Calculated properties

Stillinger-Weber (force field) predicts that the (10-10) surface of Zn3S2Se [P31m] (17.3 Å film) has a surface energy of 1.06 J/m².

r²SCAN gives the MoTaB (001) surface [#63] (film thickness 7.9 Å) a surface energy of 3.70 J/m².